hybrid DFT (HSE06) gives the (10-10) surface of MgHf2Ni4Al (space group P-3m1) (10.7 Å film) a workfunction of 3.72 eV.

DFT-PBEsol gives the (10-10) surface of Sc6AgTe2 (space group P-62m) (20.2 Å film) a workfunction of 3.52 eV.

OFR2 gives the (100) surface of Ti₄CO₅ (space group C2/m) (12.2 Å film) a workfunction of 3.18 eV.

MS-PBEl predicts that the (001) surface of Ni5SnAs2 (space group Immm) (11.1 Å film) has a workfunction of 4.89 eV.